DFT results

| Formula | Symmetry | Functional | Result |
|---|---|---|---|
| Np3Rb4S10 | No. 139 | r2SCAN+rVV10 | minimum neptunium–sulfur bond distance d_min 2.44 angstrom; minimum rubidium–sulfur bond distance d_min 3.34 angstrom |
| NiFeCaP2 | No. 119 | r2SCAN | minimum iron–phosphorus bond distance d_min 2.25 angstrom; minimum nickel–phosphorus bond distance d_min 2.25 angstrom; minimum calcium–phosphorus bond distance d_min 3.04 angstrom |
| Ca2Zn5Ga3 | Ibam | r2SCAN | minimum zinc–gallium bond distance d_min 2.46 angstrom; minimum calcium–gallium bond distance d_min 3.18 angstrom |
| Fe8Mo3W | No. 160 | r2SCAN | nearest-neighbour Fe–Fe distance 2.39 angstrom; minimum molybdenum–iron bond distance d_min 2.80 angstrom; minimum tungsten–iron bond distance d_min 2.80 angstrom |
| C14H40N12O12Pt2 | No. 2 | r2SCAN+rVV10 | minimum nitrogen–hydrogen bond distance d_min 1.02 angstrom; minimum carbon–hydrogen bond distance d_min 1.09 angstrom; minimum oxygen–nitrogen bond distance d_min 1.24 angstrom; minimum platinum–nitrogen bond distance d_min 2.02 angstrom |
| Pt9RuMn2 | No. 123 | r2SCAN | minimum manganese–platinum bond distance d_min 2.75 angstrom; nearest-neighbour Pt–Pt distance 2.77 angstrom; minimum ruthenium–platinum bond distance d_min 2.77 angstrom |
| RhBiLi4O6 | No. 5 | r2SCAN | minimum lithium–oxygen bond distance d_min 2.02 angstrom; minimum rhodium–oxygen bond distance d_min 2.03 angstrom; minimum bismuth–oxygen bond distance d_min 2.13 angstrom |
| Al5Ag5LaBa | No. 47 | r2SCAN | nearest-neighbour Al–Al distance 2.73 angstrom; minimum silver–aluminum bond distance d_min 2.74 angstrom; minimum barium–silver bond distance d_min 3.20 angstrom; minimum lanthanum–silver bond distance d_min 3.26 angstrom |
| MoCa3N3 | No. 63 | r2SCAN | minimum molybdenum–nitrogen bond distance d_min 1.89 angstrom; minimum calcium–nitrogen bond distance d_min 2.41 angstrom |
| AgAlSe2 | R-3m | r2SCAN | minimum silver–selenium bond distance d_min 2.47 angstrom; minimum aluminum–selenium bond distance d_min 2.55 angstrom |
| SnPtSi | No. 166 | r2SCAN | minimum platinum–silicon bond distance d_min 2.42 angstrom; minimum platinum–tin bond distance d_min 2.80 angstrom |
| Zn23Hf6Si | No. 225 | r2SCAN | nearest-neighbour Zn–Zn distance 2.49 angstrom; minimum hafnium–silicon bond distance d_min 2.56 angstrom |
| PuLiK2Br6 | No. 14 | r2SCAN+rVV10 | minimum lithium–bromine bond distance d_min 2.70 angstrom; minimum plutonium–bromine bond distance d_min 2.86 angstrom; minimum potassium–bromine bond distance d_min 3.26 angstrom |
| CrVO4 | P2/c | r2SCAN+U | minimum vanadium–oxygen bond distance d_min 1.77 angstrom; minimum chromium–oxygen bond distance d_min 1.96 angstrom |
| HfMg2Sc3 | No. 123 | r2SCAN | minimum scandium–hafnium bond distance d_min 3.15 angstrom; minimum scandium–magnesium bond distance d_min 3.18 angstrom |
| Al8Sc3Y | No. 160 | r2SCAN | nearest-neighbour Al–Al distance 2.67 angstrom; minimum scandium–aluminum bond distance d_min 3.11 angstrom; minimum yttrium–aluminum bond distance d_min 3.17 angstrom |